First-principles data

Formula, Symmetry, Case, Theory, Remark, Result
theta-aluminum oxide, -, "Taᵢ diffusion, path: the lowest for long-range travel along one line, charge +2", r2SCAN, a rival form or path lies close; the supercell may bias an open shell's anisotropy; not checked against measurements, slope of the migration barrier with tensile biaxial strain in the (001) plane 9 meV/%; slope of the migration barrier with tensile strain under uniaxial stress along [100] -54 meV/%
gas-phase formation of TiClF₃ and SiF(CH₃)₃ from TiF₄ and SiCl(CH₃)₃ via ligand exchange, -, -, r2SCAN-D4//ωB97X-D3(BJ), not checked against measurements, "activation enthalpy at 298 K (from separated reactants, singlet path) 64.0 kJ/mol"
Ni₃Al (trinickel aluminide), Pm3̄m, "Cu₃Au-type, simple shear on the (111) plane in the [112̄] direction, other stress components relaxed", r2SCAN, not checked against measurements; in PBEsol an instability sets in before the peak, engineering shear strain at the peak stress 15.2 %
NbSi2, P6222, B trapped at a vacancy of Nb, RPBE on rescaled r2SCAN geometries, not checked against measurements, log10 of the vacancies per host atom needed to trap half of the B (100 °C) -8.0; log10 of the vacancies per host atom needed to trap half of the B (400 °C) -4.9; log10 of the vacancies per host atom needed to trap half of the B (800 °C) -3.5
reaction Ru(acac)2(CO)2* → Ru(acac)(CO)2* + acac* on Al-terminated RuAl(100) precovered with 1.9 acac per nm², -, "1.61 nm² cell, acac: acetylacetonate", rev-vdW-DF2, "the barrier may be far too high, as the path may not begin at the reactant's lowest pose", Ru-O distance in the transition state (breaking bond) 2.38 Å; magnitude of the transition state's imaginary frequency (rigid slab) 73 cm-1; net Bader charge on the adsorbate in the transition state -2.57 e; zero-point correction to the forward barrier -0.01 eV
amorphous HfO₂ surface at a coverage of 6.7 OH per nm², -, "C atom (in C4H10AlO; bonded to 3 H and Al) of the adsorbed product of the step O-H* + AlMe2(OiPr) → O-AlMe(OiPr)* + CH4, coverage 0.84 × 10¹⁴ cm⁻²", HSE06 ΔSCF on r2SCAN+rVV10 geometries, "not checked against measurements; one small patch, and a learned potential made the glass; the product may have lower forms", core-level C 1s binding-energy shift (relative to C bonded to 3 H and Al in gaseous AlMe2(OiPr)) -1.38 eV
ordered In₀.₅Al₀.₅P, P4̄m2, arsenic interstitial defect, DD-RSH-CAM, a lower state may be missing; a charge may not be stable; a further charge may be stable; this method missed its lab check, highest stable charge 3 e
bixbyite indium(III) oxide, -, "selenium substituting for oxygen, μ_tot(q = +3) = 1 μB, μ_tot(q = +2) = 0 μB, q = +3 in a metastable atomic configuration", r2SCAN, it has rearranged away from the named sites; one charge is never the lowest (negative U); one charge would lose its carrier to a band, mass-weighted displacement ΔQ between the charge states (+3/+2) 2.18 amu^½ Å; largest displacement of an atom between the charge states (+3/+2) 0.12 Å